{"compound": "HfPt₆Sb", "space_group": "P4/mmm, no. 123", "method": "DFT-r2SCAN", "unscreened plasma energy of the conduction electrons [eV]": 2.76, "lowest of the three principal unscreened plasma energies [eV]": 1.97, "first (lowest) plasmon energy [eV]": 13.28, "solar absorptance αs (opaque) [%]": 45, "luminous transmittance of a 10 nm thick film [%]": 14, "width of the photon-energy range with hyperbolic dispersion [eV]": 0.00}
{"compound": "Hf₄PTe₅", "space_group": "C2/m, no. 12", "method": "r²SCAN+rVV10", "E_f [eV atom⁻¹]": -1.04}